## monoclinic Mo₂Ti₂C₃ (C2/m), dilute-limit S incorporation
r²SCAN results
C-site substitutional solution enthalpy of S: 0.01 eV
heat of solution of sulfur on the carbon sublattice at the solubility limit: 2.36 eV
volume change per S atom substituting for C: 9.6 Å^3

## orthorhombic Y₄C₅ (Pbam), dilute-limit S incorporation
r²SCAN results
C-site substitutional solution enthalpy of S: -3.80 eV
heat of solution of sulfur on the carbon sublattice at the solubility limit: 1.11 eV
volume change per S atom substituting for C: 5.1 Å^3